Relaxed structures from a DFT study of a free-standing 0.61 nm diameter [100] nanowire of Ru2Si (Pnma); 12 atoms per repeat

They can include metastable forms, forms that only their symmetry keeps from distorting, and reference structures, such as a clean host or a free molecule. Many lattices were held, and may come from another functional.

A wire (8 Ru and 4 Si atoms), relaxed in PBEsol:
12
Lattice="5.2693 0 0 0 17.2 0 0 -8.6 14.8956" pbc="T F F"
Ru 5.025 5.014 5.788
Ru 2.52 5.241 5.821
Si 3.608 3.245 6.748
Ru 1.073 3.252 6.833
Ru 0.643 6.998 6.884
Si 3.135 7.198 6.946
Si 2.134 1.402 7.95
Ru 4.626 1.602 8.012
Ru 4.196 5.348 8.063
Si 1.661 5.355 8.147
Ru 2.75 3.359 9.074
Ru 0.244 3.586 9.108

A wire (8 Ru and 4 Si atoms), relaxed in r2SCAN:
12
Lattice="5.2693 0 0 0 17.2 0 0 -8.6 14.8956" pbc="T F F"
Ru 5.035 4.999 5.772
Ru 2.532 5.244 5.811
Ru 1.06 3.234 6.842
Si 3.605 3.247 6.767
Ru 0.648 7.015 6.885
Si 3.097 7.2 6.967
Si 2.172 1.4 7.928
Ru 4.622 1.585 8.01
Si 1.665 5.353 8.129
Ru 4.209 5.366 8.054
Ru 2.737 3.356 9.084
Ru 0.235 3.601 9.124

A wire (8 Ru and 4 Si atoms), relaxed in r2SCAN:
12
Lattice="5.2693 0 0 0 17.2 0 0 -8.6 14.8956" pbc="T F F"
Ru 5.087 5.255 5.593
Ru 2.547 5.223 5.784
Si 3.638 3.271 6.74
Ru 0.998 3.392 6.891
Ru 0.749 7.047 6.861
Si 3.436 7.135 6.904
Si 1.834 1.465 7.992
Ru 4.52 1.553 8.035
Ru 4.272 5.208 8.005
Si 1.631 5.329 8.155
Ru 2.722 3.377 9.111
Ru 0.183 3.345 9.302
